First-principles data

## SiGe (space group F-43m) doped with 3.7×10²⁰ cm⁻³ In occupying 1.56% of the Si sublattice, long-range-ordered alloy, regularly spaced neutral dopants, constrained to the pristine r2SCAN cell, no SO coupling
LAK on r2SCAN geometries results
remark: not checked against measurements
valence band maximum relative to the Fermi level in the undoped crystal with the same hole density and a uniform neutralising background: 0.187 eV

## In-site-doped InGaZnO4 (R3m, Si/(Si + In) = 4 at.%, N_Si = 4.9×10²⁰ cm⁻³), gallium and zinc occupying different crystal layers, neutral dopant superlattice, r2SCAN cell parameters of the undoped host, SOC excluded
LAK on r2SCAN geometries results
remark: the same calculation in HSE06 missed its lab check
optical band gap widening of the undoped host with the same number of electrons in the rigid-band model: 0.766 eV
optical effective mass of the undoped host in the rigid-band approximation at the same electron concentration: 0.359 mₑ
unscreened intraband plasma energy ħω_p of the dopant-free host with the Fermi level rigidly shifted to the same electron density: 1.37 eV